Simulation summary

ordered Cs0.5K0.5InO in Cm, [001], [010] shear strain component = +1.2% by optB88-vdW → energy relative to the unstrained cell 0.215 meV/atom, shear stress 0.214 GPa